Simulation summary

zinc-blende HgSe (F-43m, cubic) was studied in vdW-DF3-opt1, where its total energy with respect to the P63/mmc structure equals -105.4 meV atom⁻¹.
Zn2CdMgO4 (Pm, monoclinic) (-1% biaxial strain parallel to (010)) was studied in HSE06@PBE, where its calculated band-gap energy equals 2.5 eV.